[r²SCAN] InGaZnO4 (amorphous, quench rate = 3 K/ps), Ga atom (bonded to 5 O; 3.41 Å from the defect) at an O vacancy holding one H (charge -1; as H on metal; the missing O was bonded to 1 In, 1 Ga and 1 Zn; nearest metals In at 1.7 Å, Ga at 1.8 Å, Zn at 2.1 Å, Zn at 2.8 Å and Ga at 3.1 Å) (remark: not checked against measurements; a learned potential made the glass; metals trap two of the electrons, and in HSE06 such forms are almost never as stable as charge +1; without the cell's charged background, about 0.2 eV higher per unit of positive charge; with the core hole its sign may differ): initial-state gallium 1s core-electron binding energy minus its mean value in the film without defects = -0.18 eV, initial-state chemical shift of the Ga 1s XPS binding energy from the same atom's defect-free value = -0.26 eV